Simulation summary

compound  symmetry  method  result
orthorhombic AlCoY  Pnma, no. 62  r2SCAN  enthalpy of formation -0.35 eV per atom
CaNiFeO(PO4)2  Pnma  HSE06  highest Fe on-site moment magnitude within atom-centered spheres 3.38 Bohr magnetons; highest Ni on-site moment magnitude within atom-centered spheres 1.73 Bohr magnetons
triclinic Li4HP5O15  P-1, no. 2  r2SCAN + spin-orbit coupling  spin-splitting energy ΔE (VB) 0.00 meV; linear spin-splitting coefficient for holes 0.00 eV Å; conduction-band spin splitting 0.00 meV; conduction band spin splitting parameter αc 0.00 eV Å
monoclinic BaMn2P2O8  C2, no. 5  r2SCAN+U shifted to the HSE06 gap  threshold energy for direct absorption of 1 per micrometer 5.94 eV; calculated absorption onset energy minus bandgap 1.35 eV; threshold energy for direct absorption of 10 per micrometer 7.41 eV; linear absorption coefficient (direct transitions, 589 nm) 0.00 per μm; η_max of an ideal 0.5 μm thick solar cell (direct transitions only) 0.0 %